Computed values

Task: estimate the transition-state theory on ωB97M-V//r2SCAN+rVV10 with a CCSD(T) cluster correction result for the reaction O-H* + SiH3(NSi2H6) → O-SiH2(NSi2H6)* + H2 (first ligand exchange) on a-SiO2 with 4.1 OH/nm² (1.45 nm² cell) (remark: r2SCAN+rVV10 missed its lab check on barriers; one patch of a glass that a learned potential made).
Answer: log10 of the rate in s⁻¹ per unoccupied site for gas-phase reactant at 1 Torr crossing the barrier at 100 °C -13.3, log10 of the rate in s⁻¹ per unoccupied site for gas-phase reactant at 1 Torr crossing the barrier at 200 °C -10.6, log10 of the rate in s⁻¹ per unoccupied site for gas-phase reactant at 1 Torr crossing the barrier at 300 °C -8.9, log10 of the rate in s⁻¹ per unoccupied site for gas-phase reactant at 1 Torr crossing the barrier at 400 °C -7.7, log10 k (s⁻¹) for barrier crossing from the adsorbed state, 100 °C -10.3 and log10 k (s⁻¹) for barrier crossing from the adsorbed state, 200 °C -5.7

Task: estimate the ωB97M-V//ωB97X-D3(BJ) result for the O-transfer channel of the gas-phase MoOF4 + CO reaction leading to MoF4 + CO2 (remark: this method missed its lab check on activation energies; spin-contaminated; part of the path wasn't followed, so the barrier may be higher).
Answer: enthalpy barrier at 298 K for the singlet channel relative to the free reactants 198.2 kJ/mol

Q: What does detailed balance with unit sticking on optB88-vdW//rev-vdW-DF2 give for cyclo[CH(SiCl3)CHCHCHCH]/Mo3Si(110) adsorption system (Si-terminated surface) (remark: the same calculation in rev-vdW-DF2 missed its lab check on binding energies)?
A: The log10 k_des (s⁻¹) at 200 °C is 9.4, the log10 k_des (s⁻¹) at 300 °C is 10.9 and the log10 k_des (s⁻¹) at 400 °C is 12.0.

Task: estimate the ωB97X-D3(BJ) result for gaseous GaH(AsH3) (name: (arsine)hydridogallium).
Answer: Ga–H distance (center to ligand) 1.695 angstrom, Ga–As distance 2.904 angstrom and As–Ga–H interatomic angle 72 degrees

Task: estimate the B3LYP-D4/C-PCM result for the second saddle point on the pathway for aqueous-phase Si–N cleavage by H3PO4 in a Si(OH)2F–NHSiH3 cluster representing silicon nitride (3 further explicit waters, etchant at 1 mol/L, associative path; at this point: H transfer).
Answer: internuclear distance of the scissile Si–N bond to the leaving group 1.783 angstrom and imaginary frequency magnitude 507 cm⁻¹

Q: What does r2SCAN+rVV10 give for a 2-atom Au cluster on Ir(111) (lowest flat-lying form)?
A: The shortest Au-Au distance in the cluster is 2.78 angstrom, the shortest adsorbate–Ir(surface) distance is 2.68 angstrom, the cluster charge by Bader (QTAIM) partitioning is -0.15 e, the net spin magnetization of the cluster by Hirshfeld partitioning is 0.0 μB and the cluster/support interaction energy with the isolated cluster kept at its adsorbed geometry (positive for attraction) is 4.97 eV.

Q: What does r2SCAN+rVV10 give for polar orthorhombic (Pca21) HfO2 with Ce on 6.25% of the cation sites ((111) film at 0% biaxial strain, one quasi-random Hf30Ce2O64 cell, uniform polarization reversal through the tetragonal structure)?
A: The mean anion displacement relative to the cations is 0.560 angstrom and the anion effective charge Z_eff averaged over its displacement is -1.94 e.

Task: estimate the r2SCAN molecular dynamics result for one impact of a neutral 35 eV Ar atom on clean Mo(110) (incident along the normal, on a line that passes 0.87 Å from Mo at the top and 0.84 Å from Mo 2.1 Å below the top, slab at 0 K, depths below the host's highest atom, negative above it) (remark: one trajectory, not a mean).
Answer: kinetic energy of the projectile at t = 29.3 fs 10.96 eV, kinetic energy of the projectile at t = 38.1 fs 8.70 eV, kinetic energy of the projectile at t = 59.6 fs 9.57 eV, kinetic energy of the projectile at t = 69 fs 10.13 eV, kinetic energy of the projectile at t = 78.2 fs 10.30 eV and kinetic energy of the projectile at t = 96.6 fs 10.33 eV

Q: What does HSE06 on r2SCAN geometries give for an O atom (bonded to 2 In and 1 Ga; 3.87 Å from the defect) at interstitial H (charge +1; as a hydroxyl; nearest metals Ga at 2.5 Å, Ga at 2.6 Å, In at 2.6 Å, Ga at 2.9 Å and Zn at 3.1 Å) in non-crystalline InGaZnO4 (remark: such values missed their lab check; a learned potential made the glass)?
A: The ¹⁷O quadrupolar coupling constant C_Q is 6.12 MHz.

Q: What does r2SCAN give for a substrate-free layer, 0.31 nm thick, parallel to the (111) plane of cubic CoSi2 [Fm-3m] (3 atomic layers, both faces Si-terminated and cut 0.77 Å above the next Co layer)?
A: The geometry-optimised interlayer separation (layers 1 and 2 from the top) is 0.598 angstrom and the geometry-optimised interlayer separation (layers 2 and 3 from the top) is 0.598 angstrom.

Task: estimate the LAK on r2SCAN geometries result for an H atom (neighbours In at 1.90 Å (which has 6 O), In at 2.01 Å (5 O); nearest O at 2.45 and 2.62 Å) at interstitial H (charge -1; as H on metal; nearest metals In at 1.9 Å, In at 2.0 Å, Zn at 3.1 Å, Zn at 3.2 Å and In at 3.3 Å) in amorphous In-Ga-Zn oxide (In:Ga:Zn = 2:1:2) (remark: such values missed their lab check, which had only other elements; a learned potential made the glass; the structure isn't a minimum in HSE06; usually not the lowest form at this charge).
Answer: ²H quadrupole coupling constant C_Q 0.037 MHz and asymmetry η_Q of the quadrupole coupling tensor 0.68

Task: estimate the HSE06 on r2SCAN+rVV10 geometries result for a free-standing (011) film of 8 cation layers cut from polar orthorhombic (Pca21) ZrO2 (polar axis c, at -3% biaxial strain, with 1 × (OH⁻ added on the positive face and H⁺ added on the negative face) per 36 Å² cell) (remark: this method missed its lab check; it may have no barrier to the lower form; sensitive to the arrangement of H; only metastable; the k-mesh can miss a band edge).
Answer: IE from the bulk valence band edge (P⁺ face) 8.09 eV and bulk-based ionization potential (IP) of the negative polar face 6.85 eV

Q: What does HSE06 on r2SCAN geometries give for a Zn atom (bonded to 4 O; 3.13 Å from the defect) at interstitial H (charge -1; as H on metal; nearest metals Zn at 1.6 Å, Zn at 2.0 Å, Zn at 2.5 Å, Zn at 2.7 Å and Zn at 3.1 Å) in amorphous In-Ga-Zn oxide (In:Ga:Zn = 1:1:4) (remark: such values missed their lab check; a learned potential made the glass; usually not the lowest form at this charge)?
A: The ⁶⁷Zn quadrupole coupling constant (C_Q) is -18.4 MHz.

Q: What does r2SCAN+rVV10 give for single Mn atom on free-standing monolayer 1H-WS2 with a single W vacancy (where it lands, in a periodic sheet of 80 atoms)?
A: The highest occupied molecular orbital (HOMO) energy with respect to the vacuum on the atom's side of the sheet is -5.20 eV and the E_LUMO vs. vacuum level on the side with the atom is -4.78 eV.

Q: What does PBEsol give for the close-packed B-type step (triangular microfacet) on the (111) surface of cubic Rh [Fm-3m] (unreconstructed, one layer high, from the vicinal (331) surface with terraces 5.4 Å wide) (remark: such dipoles came out smaller than the few measured ones)?
A: The step dipole moment per repeat unit (positive when it reduces the work function) is 0.173 D.

Q: What does harmonic transition-state theory on RPBE//rev-vdW-DF2 give for the reaction Cu(acac)2* → Cu(acac)* + acac* on Al-terminated θ-CuAl2(001) precovered with 10.9 O per nm² (1.83 nm² cell, acac: acetylacetonate) (remark: the surface itself rearranges; a bond is so stretched that an adsorbate may be little more than its pieces; the layer rearranges into a higher form than its reference, and a lower one may exist; an adsorbed state may be short-lived; the layer has a lower arrangement that the search missed; counts from the reactant's rearranged layer; the top may be too high, as its layer is in a higher form than the reactant's; only an estimate, as no saddle converged; further bonds break past the saddle)?
A: The lg(k_rev/s⁻¹) at 300 °C, site-normalised, unit coverages is -2.7.

Q: What does r2SCAN+rVV10 give for α-PbO2-type TiO2 with 2 N for O and 1 O vacancy in 8 formula units (lowest arrangement found, stress-free, space group P1) (remark: not checked against measurements; the α-PbO2-type cell is partly reconstructed; the α-PbO2-type cell's phonons weren't tested)?
A: The smallest lattice constant is 4.869 angstrom, the intermediate unit-cell length is 4.961 angstrom, the largest of the lattice constants a, b and c is 5.018 angstrom, the V/Z is 29.78 Å3 and the maximum atomic displacement from ideal positions is 1.30 angstrom.

Q: What does PBEsol + Kubo-Greenwood give for random vacancies on the Ti sublattice of orthorhombic TiSi2 [Cmcm] (12.1 per 100 lattice sites, or 36% of the Ti sites, atoms at rest, averaged over directions) (remark: not checked against measurements; a cell changed shape, which a film might not allow)?
A: The ρ_res is 152 μΩ cm and the concentration-normalised residual resistivity of the defects is 13 μΩ cm per % of sites.

Q: What does LDA on r2SCAN+rVV10 geometries give for two Sc atoms substituting for Al, paired, at the 180° domain wall on (21-30) in wurtzite AlN (an IDB* with a kink every 2½ cells, whose step moves those kinks, charge 0, defect at (0.333, 0.667, 0) and (-0.667, -0.333, 0) of the non-polar parent's cell, one defect per 123 Å² of wall) (remark: not checked against measurements)?
A: The domain-wall binding energy of the defect (positive = bound) is 0.074 eV and the absolute difference in defect energy between the two domains is 0.000 eV.

Q: What does r2SCAN give for oxygen vacancy near the Al2O3/GaN(0001) interface (1.1 Å into the amorphous Al2O3 from interface 1, the Ga face, (0001), of GaN against Al2O3, at a site bonded to 2 Al + 1 Ga) (remark: one site in one model; includes a wider rearrangement of the stack; a lower structure may be missing; the same calculation in HSE06 missed its lab check)?
A: The thermodynamic charge transition level ε(+2/0) referenced to the GaN valence band maximum is 1.80 eV.

Q: What does HSE06 on r2SCAN geometries give for Si-site Sn at a full 60° dislocation in cubic Si [Fd-3m] (Burgers vector 1/2⟨110⟩, line along ⟨110⟩, glide plane (111), core structure: glide set, with a 5/7 ring and its core atoms paired along the line, one defect per 15.4 Å of line) (remark: the same calculation in r2SCAN missed its lab check)?
A: The E_b to the dislocation (E_b > 0 attractive), E_F − E_VBM = 0.23 eV is 0.81 eV and the E_b to the dislocation (E_b > 0 attractive), E_F − E_VBM = 0.73 eV is 0.81 eV.

Q: What does r2SCAN+rVV10 give for Mg adatom on freestanding h-BN (monolayer) with a four-atom pore, made by removing one N and its three neighbours, with all 6 rim atoms replaced by O (remark: this method missed its lab check)?
A: The E_sheet + E_free atom − E_sheet+atom at the most stable site is 0.21 eV, the E_f at the lowest-energy site (μ_Mg = bulk Mg) is 1.60 eV and the energy at the most stable site relative to an adatom on the pristine sheet is -0.07 eV.

Q: What does HSE06 give for interstitial Ta (Ta_{i}) in corundum-type Ga2O3 (with the pure elements as reservoirs) (remark: a lower state may be missing; an unsure finite-size correction; a hybrid suits this metal reservoir poorly; not checked against measurements)?
A: The ΔH_f (E_F = E_VBM + E_g/2) is -1.67 eV, the lowest-formation-energy charge state at midgap is 5 e and the energy of formation for net charge +5 with the electron chemical potential at the VBM is -13.27 eV.

Q: What does r2SCAN-D4//ωB97X-D3(BJ) give for the gas-phase dissociation Hdmap → (CH3)2NCH2C(CH3)OH + H (parent molecule: 1-dimethylamino-2-propanol) (remark: not checked against measurements)?
A: The bond dissociation energy at 0 K is 3.62 eV.